DFT (PBE) gives Hf3Si3N8 (R3) an electron band mass of 0.91 m0.

MACE-MPA-0 (machine-learned potential) gives cubic perovskite SrSnO3 a polycrystalline P-wave velocity of 6.457 km/s, a speed of sound (shear waves, polycrystal) of 3.748 km/s and a Debye characteristic temperature from elastic data of 515.3 K.